DFT results

Compound & Case & Method & Remark & Core-level C 1s binding-energy shift (relative to C bonded to 3 H and C in gaseous Hf(MeCp)2Me(OMe)) [eV] \\
\hline
(101)-oriented α-cristobalite SiO2 with a single-silanol surface concentration of 4.9 × 10¹⁴ cm⁻² & C atom (in C12H15HfO; bonded to 3 H and C; one of 2 alike) of the adsorbed product of the step O-Hf(MeCp)2(OMe)* + H2O + H2O → O-Hf(MeCp)2(OH)* + MeOH + H2O (earlier: Hf(MeCp)2Me(OMe) binds at O-H and loses Me as CH4), areal coverage of 0.61 per square nanometer & r2SCAN ΔSCF on r2SCAN+rVV10 geometries & not checked against measurements; the product may have lower forms & 0.20 \\